DFT results

La3Ni3Al in Cmcm, (130) surface, no spin by DFT (r2SCAN) → vacuum work function 2.91 eV
triclinic calcium pyrovanadate (Ca2V2O7) in P-1 by HSEsol → magnetic moment 0.00 μ_B/atom
tetragonal lutetium manganese germanide LuMn2Ge2 in I4/mmm by DFT (r2SCAN) → minimum site-exchange energy of two unlike atoms 2.25 eV
cubic zirconium tantalum nitride Zr7TaN8 in Fm-3m by DFT (r2SCAN) → bulk modulus B 274 GPa